{"formula": "juangodoyite Na2Cu(CO3)2", "sg": "P21/c", "xc": "HSE", "calculated minimum direct energy gap [eV]": 4.30}
{"formula": "BiNbF10", "sg": "P-1", "xc": "r²SCAN+rVV10", "Pugh ratio (K/G)": 1.36, "vl [km s⁻¹]": 2.64, "shear wave velocity [km s⁻¹]": 1.61, "mean sound speed [km s⁻¹]": 1.78, "Debye temperature [K]": 216, "minimum lattice thermal conductivity κ_min [W/(m K)]": 0.54}
{"formula": "Mn3Rh4Sb", "sg": "I4/mmm", "xc": "r²SCAN", "elastic constant C11 [GPa]": 322, "elastic constant C12 [GPa]": 96.9, "elastic constant C13 [GPa]": 139, "elastic constant C33 [GPa]": 273, "elastic constant C44 [GPa]": 113, "elastic constant C66 [GPa]": 62.0}
{"formula": "Ce2CoIn8", "sg": "P4/mmm", "xc": "r²SCAN", "net magnetization [μB per atom]": 0.00}
{"formula": "CaMnO(AsO4)", "sg": "P212121", "xc": "r²SCAN+U", "absolute difference between majority- and minority-spin VBM energies [eV]": 1.11, "width of the fully spin-polarized energy window above the CBM [eV]": 1.24}
{"formula": "La3CoAl3Sn2", "sg": "P-62m", "xc": "r²SCAN", "absolute value of the spin moment μS at the Co site (SOC included) [μ_B]": 1.21}
{"formula": "C12H8CdN8", "sg": "C2/c", "xc": "r²SCAN", "r²SCAN bandgap excluding SOC [eV]": 2.49}
{"formula": "AmMo2O7F", "sg": "P2/c", "xc": "r²SCAN", "electric field gradient Vzz at Mo [×10²¹ V/m²]": 12.5, "Mo-site field-gradient asymmetry parameter": 0.52, "Mo quadrupolar coupling magnitude [MHz]": 6.67, "highest nuclear quadrupole resonance frequency of molybdenum [MHz]": 1.91, "electric field gradient Vzz at F [×10²¹ V/m²]": 5.85, "F-site field-gradient asymmetry parameter": 0.00}
{"formula": "KNa3Cu2As2", "sg": "Pm", "xc": "r²SCAN", "electron band mass [mₑ]": 0.27}
{"formula": "AgVO3·H2O", "sg": "Pnma", "xc": "r²SCAN+rVV10", "density of states effective mass of holes [mₑ]": 18, "effective density of states for holes at T = 300 K [per cm³]": 1.8e+21, "VB1–VB2 splitting [eV]": 0.00}
{"formula": "SrMnPoO6", "sg": "P312", "xc": "r²SCAN", "Mn quadrupolar coupling magnitude [MHz]": 2.73, "highest nuclear quadrupole resonance frequency of manganese [MHz]": 0.814, "electric field gradient Vzz at Po [×10²¹ V/m²]": 10.9, "Po-site field-gradient asymmetry parameter": 0.04, "electric field gradient Vzz at O [×10²¹ V/m²]": 9.76, "O-site field-gradient asymmetry parameter": 0.90}
{"formula": "Ti2Ta4C3P3", "sg": "C2/c", "xc": "r²SCAN", "DOS at EF [per eV per atom]": 0.23}